Calculated properties

With Boltzmann equation in r²SCAN+U, we obtain for orthorhombic VP2O7 (space group Fdd2) (remark: without scattering by spins) a ratio of κph along the most conductive direction to that along the least conductive (600 K, Boltzmann equation, r²SCAN+U) of 1.12, a lowest directional κL at 600 K (r2SCAN+U, phonon BTE) of 1.64 W/(m·K) and an average κ_lat (r2SCAN+U, 600 K) of 1.80 W/(m·K).